freestanding GaN thin film with (10-10) orientation and 6 cation layers derived from the wurtzite structure (P63mc), 2×1 slab model with a 33 Å² cross section, 2 NH3 added to each of its two faces | r2SCAN+rVV10 (remark: not checked against measurements) | polar displacement in the film's middle as a share of the bulk's (along the bulk's direction) 100 % | polar displacement of the cations relative to the anions in the film's middle (in-plane magnitude) 0.640 Å | polar displacement of the cations relative to the anions in the film's middle (out-of-plane magnitude) 0.000 Å
monoclinic ZrO2, Cu_{Zr}, charge +2, spin 3/2, about C1 symmetry, nucleus: O with 3 Zr at 2.08 to 2.16 Å, 6.09 Å from the atom with the most spin | r2SCAN on HSE06 geometries (remark: a lower, rearranged state exists; the ground state is unsure; in a test radical the isotropic part was over 25% off the all-electron value) | isotropic ¹⁷O hyperfine coupling a -3.97 MHz | axial ¹⁷O hyperfine coupling b (A∥ = a + 2b) -3.79 MHz
Al2Cu (I4/mcm), random substitution of aluminum by copper, 4% of Al sites, equivalent to 2.9 per 100 total lattice sites, no thermal vibrations, isotropic average | PBEsol + Kubo-Greenwood (remark: not checked against measurements) | residual resistivity 5.8 μΩ cm | residual resistivity per defect concentration 2.0 μΩ cm per % of sites
diamond cubic Si (Fd-3m), Cu on Si's site, charge +1, spin 1, about C3v symmetry, nucleus: Si with 4 Si at 2.35 to 2.36 Å, 5.94 Å from the atom with the most spin, mean of 6 alike | DD-PBE0 on HSE06 geometries (remark: the ground state is unsure; the isotropic part lacks core polarization) | isotropic ²⁹Si hyperfine coupling a -5.69 MHz | axial ²⁹Si hyperfine coupling b (A∥ = a + 2b) -2.20 MHz
amorphous In-Ga-Zn oxide (In:Ga:Zn = 1:3:2), O atom (bonded to 1 In, 1 Ga and 1 Zn; 2.83 Å from the defect) at an O vacancy (charge 0; the missing O was bonded to 2 In, 1 Ga and 1 Zn; nearest metals In at 1.8 Å, In at 1.9 Å, Ga at 2.2 Å, Zn at 2.5 Å and Ga at 3.6 Å) | r2SCAN meta-GGA (remark: such values missed their lab check; a learned potential made the glass) | quadrupole coupling C_Q of ¹⁷O 4.69 MHz | field-gradient asymmetry η 0.65
an isolated pair of neutral K and Ga atoms, lowest electronic state found, head-on collision, by centre-of-mass energy | scalar-relativistic Hartree-Fock (remark: not checked against measurements) | distance of closest approach (at 1 eV) 2.444 Å | distance of closest approach (at 3 eV) 2.076 Å | distance of closest approach (at 10 eV) 1.660 Å | distance of closest approach (at 30 eV) 1.324 Å | distance of closest approach (at 100 eV) 0.998 Å | distance of closest approach (at 300 eV) 0.732 Å
Si2Cl6 adsorbed on hydroxylated α-cristobalite SiO2(101) with 4.9 single Si–OH groups per nm², molecularly adsorbed at 0.61 per nm² | ωB97M-V//r2SCAN+rVV10 (remark: the same calculation in r2SCAN+rVV10 missed its lab check) | adsorption energy (negative if bound) -0.66 eV
the gas-phase dissociative electron attachment e⁻ + MoHF3 → MoHF2⁻ + F | ωB97M-V//ωB97X-D3(BJ) (remark: not checked against measurements) | thermochemical threshold energy at 0 K 3.85 eV
thermal ALD of TaSi2 on Si-terminated TaSi2(10-12) using Ta(CH3)3Cl2, SiH4 and H2 in sequence, doses: 10 Pa for 2 s then 100 Pa for 10 s then 100 Pa for 10 s, with 5 s purges | a mean-field microkinetic model on optB88-vdW//rev-vdW-DF2 (worse than guessing on published processes) (remark: this model missed its lab check; the model has no sink for the precursor's carbon, so any that stays limits growth; saturation is unsure, as dense layers rebuild the surface; self-limited growth) | net Si growth per cycle (100 °C) 0.47 atoms/nm² | net Ta growth per cycle (100 °C) 0.24 atoms/nm²
amorphous HfO2 surface with an OH density of 6.7 nm⁻², reaction C2H2N3* + H* → triazole at a full inhibitor layer of 1,2,4-triazole (bound by triazole + OH* → C2H2N3* + H2O; 4.2 per nm²), cell footprint 1.19 nm² | transition-state theory on ωB97M-V//r2SCAN+rVV10 (remark: r2SCAN+rVV10 missed its lab check on layers' densities and losses; one patch of a glass that a learned potential made; other bonds change too) | Arrhenius activation energy of the forward reaction (250 °C) 1.30 eV | log10 of the rate constant of the forward reaction in s⁻¹ (250 °C) 1.2 | log10 of the reverse rate constant in s⁻¹ (250 °C) 4.0 | Arrhenius activation energy of desorption of the gaseous product (250 °C) 1.64 eV | log10 of the rate constant of desorption of the gaseous product in s⁻¹ (250 °C) 1.4
Sn2La (Cmmm), structure optimized with r2SCAN, axes chosen so that b > c > a | LAK + Boltzmann transport with a constant mean free path (remark: not checked against measurements) | transverse orbital magnetoresistance Δρ/ρ (averaged over three axes, with field times mean free path at 100 T nm) 2.7 % | transverse orbital magnetoresistance Δρ/ρ (averaged over three axes, with field times mean free path at 1000 T nm) 52 % | longitudinal orbital magnetoresistance Δρ/ρ (averaged over three axes, with field times mean free path at 100 T nm) 1.3 % | longitudinal orbital magnetoresistance Δρ/ρ (averaged over three axes, with field times mean free path at 1000 T nm) 16 %
perovskite-phase BaZrO3 with Ca occupying 2 of the Ba sites in 8 formula units, one quasi-random cell, stress-free, space group Pmm2, pseudocubic axes a ≤ b ≤ c, single domain at 0 K and fixed strain | DFT-LDA (remark: the same calculation in r2SCAN+rVV10 missed its lab check; the perovskite cell's tilts and polarity may come from its cation order; the cell is polar, so this may be a frozen ferroelectric's response) | mean static permittivity 44.9 | static permittivity along a 50.5 | static permittivity along b 42.9 | static permittivity along c 41.4
H-passivated Ge(100)-2×1 with each dimer atom bonded to one H, reaction Ge-H* + SiH3Me → Ge-SiH2Me* + H2 (SiH3Me = methylsilane), 1.28 nm² periodic slab, gas held at 10 Pa | transition-state theory on ωB97M-V//r2SCAN+rVV10 (remark: not checked against measurements; other bonds change too) | log10 of the rate constant of desorption of the gaseous product in s⁻¹ (250 °C) 12.5
elementary step AlBrI* → AlI* + Br* on the Al-terminated (110) surface of γ-TiAl | RPBE//rev-vdW-DF2 (remark: this method puts whole depositions too far uphill) | reaction energy (each species adsorbed separately) 0.18 eV
a-In–Ga–Zn–O with cation ratio In:Ga:Zn = 2:1:3, O atom (bonded to 2 In and 1 Zn; 2.83 Å from the defect) at an O vacancy holding one H (charge +1; as H on metal; the missing O was bonded to 2 In and 1 Zn; nearest metals Zn at 1.8 Å, In at 2.0 Å, In at 2.3 Å, In at 3.3 Å and Zn at 3.5 Å) | LAK on r2SCAN geometries (remark: such values missed their lab check; a learned potential made the glass) | quadrupole coupling C_Q of ¹⁷O 4.99 MHz
SiCl3 on Co(0001) | r2SCAN+rVV10//rev-vdW-DF2 (remark: the same calculation in rev-vdW-DF2 missed its lab check) | formation energy (against HCl(g), SiH4(g) and H2(g)) -4.03 eV